First-principles data

| formula | symmetry | system | functional | result |
|---|---|---|---|---|
| beta-Ga2O3 | C2/m | Li on Ga's site next to N on O's site, charge +1, at a 3-fold site of O and a 4-fold site of Ga, C1 symmetry | PBEsol at r2SCAN's lattice | N-O bond distance at the defect site 1.270 angstrom; average Li–O bond length over 2 bonds to the defect Li 1.794 angstrom |
| hexagonal La<sub>2</sub>O<sub>3</sub> | - | Al<sub>La</sub>–N<sub>O</sub> pair, charge +2, at a 4-fold site of O, C1 symmetry | HSE06 at r2SCAN's lattice | N-O bond distance at the defect site 1.361 angstrom; average Al–O bond length over 3 bonds to the defect Al 1.783 angstrom |
| HfZrO<sub>4</sub> | Pc | N<sub>O</sub>–Sr<sub>Hf</sub> pair, polar orthorhombic phase, Hf and Zr in alternate (001) planes, charge -1, at a 4-fold site of O, C1 symmetry | r²SCAN | N-O bond distance at the defect site 1.526 angstrom; total magnetic moment (spin contribution) 0 μB |